At the rMS-RPBEl level, the (010) surface of SrPt2SnAs in P21/m (6.7 Å film) shows a surface energy per unit area of 0.7 J m⁻².